Simulation summary

Crystal  Symmetry  System  Theory  Remark  Result
Ti2TaNi2Al5 (100) surface  P4/mbm  17.2 Å thick  BEEF-vdW  -  work function 4.26 eV
HfW2C2  R-3m  neutral W_i defect, supercell size: 35 atoms, reference: pure elements  r2SCAN-L  doubtful: it includes the strain energy of another functional's geometry  E_form 7.14 eV
ordered W0.25Mo0.75S0.5Se1.5  Pmm2  Fe_Mo defect (site 2 of 3), substitution level 1/6  rVV10  -  energy of substitution 2.35 eV
MoInO4 (001) surface  P21/c  3.6 Å thick  GGA-PBEsol  -  magnetic moment 0.17 μB/atom
TaFeTe2  P3m1  ultrathin sheet, 1L  r2SCAN+rVV10  -  density of states within about 0.2 eV of the Fermi energy 0.204 states/eV per atom; spin polarization near the Fermi level -99.32 %; largest on-site spin moment 1.485 μ_B
Ag3CuO2  R-3m  -  LC-ωPBE  -  theoretical largest gap near EF 6.615 eV; theoretical highest occupied to lowest unoccupied eigenvalue gap 6.615 eV
LiLa2FeO6  R-3  Sc_Fe defect, substitution level 1/4  HSE  not the ground state  theoretical largest gap near EF 1.772 eV; theoretical highest occupied to lowest unoccupied eigenvalue gap 0.000 eV; net spin magnetization integrated over the cell 7 μ_B; largest on-site spin moment 2.783 μ_B
RuInO4  P2/c  -  HSE  not the ground state  magnetic moment 0.50 μB/atom